Calculated properties

Si(111):CH₃ (one CH₃ bound to each first-layer Si), etch step (*Si)3Si(CH3) + HCl(g) → (*Si)2SiCl(CH3) + *SiH (HCl breaking the Si-Si back bond), 1.15 nm² cell
functional: transition-state theory on RPBE//r2SCAN+rVV10
remark: r2SCAN+rVV10 missed its lab check on barriers
log10(r/s⁻¹) for barrier crossing per vacant site from the gas at 1 Torr and 25 °C: -46.0
log10(r/s⁻¹) for barrier crossing per vacant site from the gas at 1 Torr and 250 °C: -25.2
log10(r/s⁻¹) for barrier crossing per vacant site from the gas at 1 Torr and 600 °C: -14.0

chlorine-terminated Si(001)-2×1 surface, reaction P(SiH3)3(g) + Cl* → P(SiH3)2* + SiH3Cl(g) (exchange with a surface group; the two bonds swap partners) at a surface Ge atom next to Si, 2.36 nm² cell
functional: transition-state theory on r2SCAN+rVV10
remark: not checked against measurements
log10(rate/s⁻¹) per free site from the gas at 1 Torr, 400 °C: -7.4
log10(rate/s⁻¹) per free site from the gas at 1 Torr, 600 °C: -6.0
log10(rate/s⁻¹) per free site from the gas at 1 Torr, 800 °C: -5.1
log10(rate/s⁻¹) per free site from the gas at 1 Torr, 1000 °C: -4.4
log10(k/s⁻¹) from the adsorbed state at 400 °C: 1.9
log10(k/s⁻¹) from the adsorbed state at 600 °C: 3.6

non-crystalline SiO₂ with free OH at an areal density of 1.4 nm⁻², etch step (*O)3Si(OH) + HCl(g) → (*O)3SiCl + H2O(g) (HCl replacing OH), at the Si that starts bonded to O at 1.62, O at 1.63, O at 1.65 and O at 1.66 Å, whose 1.62 Å bond breaks, 1.45 nm² cell
functional: transition-state theory on rev-vdW-DF2//r2SCAN+rVV10
remark: r2SCAN+rVV10 missed its lab check on barriers; one patch of a glass that a learned potential made; one site of one small amorphous model; the surface is metastable, as it has a lower form
log10(r/s⁻¹) for barrier crossing per vacant site from the gas at 1 Torr and 25 °C: -10.6
log10(r/s⁻¹) for barrier crossing per vacant site from the gas at 1 Torr and 250 °C: -5.0
log10(r/s⁻¹) for barrier crossing per vacant site from the gas at 1 Torr and 600 °C: -2.0
log10(k/s⁻¹) for barrier crossing from the adsorbed state at 25 °C: -6.6
log10(k/s⁻¹) for barrier crossing from the adsorbed state at 250 °C: 1.2
log10(k/s⁻¹) for barrier crossing from the adsorbed state at 600 °C: 5.3